Calculated properties

When Mo2ReSnS8 [Amm2] is calculated with optB88-vdW (remark: doubtful: it includes the strain energy of another functional's geometry), the E_f is -0.58 eV/atom. When C5H5ClIAs [P21/m] is calculated with r2SCAN+D3(BJ)-ATM, the E_f is 0.02 eV/atom. When GeSi5C2 [Pm] is calculated with PBEsol, the E_f is 0.30 eV/atom. We ran HSE06 on Au7Cu [Cmmm] (remark: doubtful: it relaxed to a cell whose proportions differ from the given one's by over 8%) and found that its E_f is -0.02 eV/atom. We ran PET-OMat-S (machine-learned potential) on AlMnNi2C [P4/mmm] and found that its E_f is -0.25 eV/atom. We ran r2SCAN on Y2BiS [Fd-3m] and found that its E_f is -1.65 eV/atom. We ran HSE06 on In2TiF6 [P-3m1] and found that its E_f is -2.77 eV/atom. We ran rVV10 on Bi2OS2 [P4/nmm] and found that its E_f is -0.83 eV/atom. When ZrTaSn2Se8 [P2/m] is calculated with LDA (remark: doubtful: it includes the strain energy of another functional's geometry), the E_f is -0.67 eV/atom. When lithium orthoantimonate [C2/m] is calculated with HSE06 (remark: doubtful: it includes the strain energy of another functional's geometry), the E_f is -1.91 eV/atom. We ran RPA@PBEsol on titanium(IV) sulfide [C2/m] (remark: doubtful: it includes the strain energy of another functional's geometry) and found that its E_f is -1.47 eV/atom. In the lab, TiS2 (hexagonal, P-3m1) shows a formation enthalpy of -407.1 kJ/mol (298 K). When tetragonal copper cadmium germanium selenide is calculated with vdW-DF2, the E_f is -0.36 eV/atom. When Ca2MgAg4Ga3 [P-4m2] is calculated with LDA (remark: doubtful: it includes the strain energy of another functional's geometry), the E_f is -0.31 eV/atom. We ran MACE-MPA-0 (machine-learned potential) on monoclinic Ba2BiTaO6 and found that its E_f is -2.70 eV/atom. We ran SCAN on Pd4Ag5 [C2/m] and found that its E_f is -0.06 eV/atom. When Hf4ZrS8Te2 [P3m1] is calculated with PBEsol (remark: doubtful: it includes the strain energy of another functional's geometry), the E_f is -1.49 eV/atom.